First-principles data

SG4 run on MgSn2HgSe4 (P2/m), neutral Sn vacancy (site 1 of 2), 32-atom cell, from the pure elements finished: formation energy = 0.79 eV
r2SCAN run on V6RhPd (Pm-3), neutral Rh vacancy, 32-atom cell finished: mean outward shift of the defect site's first shell of neighbours = -0.056 Å, largest shift of a host atom = 0.061 Å
HISS run on GaAl3N2P2 (P3m1), In substituting for Ga, 1 in 4 finished: computed widest gap near the Fermi level = 0.597 eV, computed gap between filled and empty levels = 0.597 eV
HSE06 run on ordered K₀.₅Rb₀.₅CdIrCl₆ (C2, No. 5) finished: volume = 29.5 Å³ per atom
PBEsol run on ordered Co₂VSi₀.₅Ge₁.₅ (Amm2, No. 38) (remark: doubtful) finished: density of states within about 0.4 eV of the Fermi level = 0.955 states/eV per atom, spin polarisation near the Fermi level = 0.51 %
LDA run on gallium tin iodide (Ga₂SnI₆) (R3, No. 146), freestanding sheet, 4 layers finished: electron effective mass = 0.40 electron masses
PBEsol run on Sn4SeTe3 (P2/c), neutral Sn-on-Se antisite, 32-atom cell, from the pure elements (remark: doubtful) finished: formation energy = 1.34 eV
HSE06 run on Ta2CS2, neutral C vacancy in a sheet, 35-atom cell finished: density of states within about 0.4 eV of the Fermi level = 0.258 states/eV per atom
r2SCAN run on magnesium beryllium carbide (MgBe₇C₄) (P4̄3m, No. 215) finished: bulk modulus = 184 GPa
r2SCAN run on Co3Ga2SnGe (C2/c) finished: density = 8.611 g/cm³, mean distance to the nearest neighbour = 2.425 Å, lattice constant a = 5.839 Å, lattice constant b = 11.55 Å, lattice constant c = 5.809 Å, β of the conventional cell = 91.26 °
HSE12s run on Mo2CoNiSi2 (R3m), (11-20) surface, 5.8 Å film finished: computed band gap = 0.00 eV
AM05 run on CaZn3In4N4 (I4mm) (remark: doubtful: it includes the strain energy of another functional's geometry) finished: formation energy = 0.09 eV per atom
rev-vdW-DF2 run on magnesium hafnium arsenide (MgHfAs₂) (R3̄m, No. 166), (101̄0) slab, 6.6 Å film finished: density of states within about 0.2 eV of the Fermi level = 0.411 states/eV per atom
HISS run on zirconium monogermanide (Cmcm, No. 63) finished: density of states within about 0.4 eV of the Fermi level = 0.299 states/eV per atom
HSE06 run on magnesium zinc oxide (Mg₅ZnO₆) (P3̄m1, No. 164), neutral Va_O defect (site 1 of 3), 48-atom cell finished: computed widest gap near the Fermi level = 2.161 eV, computed gap between filled and empty levels = 2.096 eV
r2SCAN run on intermetallic Nb₃Cu (P4/nmm, No. 129), neutral Cu_Nb defect (next to 1 Cu and 13 Nb), 32-atom cell, Cu-rich finished: formation energy = 0.69 eV
HSE06 run on ytterbium gold silicide (YbAu₂Si₂) (I4/mmm, No. 139), (100) slab, 4.3 Å film (remark: doubtful) finished: density of states within about 0.2 eV of the Fermi level = 0.488 states/eV per atom
PBEsol run on Ti₃Si₅Ge (C2, No. 5) finished: volume = 14.1 Å³ per atom
LDA+U run on (001)-oriented HfTi₂GeO₈ surface (Immm, No. 71), 9.8 Å film finished: electron affinity = 5.40 eV
HSE06 run on intermetallic ScTiNi (Pnma, No. 62), Zr_Sc defect, 1 in 8 finished: density of states within about 0.4 eV of the Fermi level = 0.453 states/eV per atom
PET-OMAD-S (machine-learned potential) run on NbW₄S₈Se₂ (Cm, No. 8), neutral Va_S defect (site 1 of 8), 30-atom cell, from the pure elements (remark: doubtful: it includes the strain energy of another functional's geometry) finished: formation energy = 3.45 eV
HSE12s+SOC run on titanium rhodium silicide (TiRh₂Si) (I4/mmm, No. 139) finished: density of states within about 0.2 eV of the Fermi level = 0.102 states/eV per atom
PBEsol run on HgSe (Pmmn), (100) surface, 8.7 Å film finished: computed smallest direct gap = 0.698 eV; vs measured: bulk HgSe (F-43m): band gap = 0.0 eV (zero-gap material)
vdW-DF3-opt1 run on GaGeSe (R-3m), neutral Ga-on-Ge antisite, 24-atom cell, from the pure elements (remark: doubtful: it includes the strain energy of another functional's geometry) finished: formation energy = 0.45 eV